Mg4SSe2Te (space group Ama2); PBEsol; mean electron mass: 0.21 electron masses
GaAg<sub>2</sub>Mg<sub>6</sub> (space group P-3m1); revTPSS (remark: doubtful: it includes the strain energy of another functional's geometry); energy of formation: -0.1 eV per atom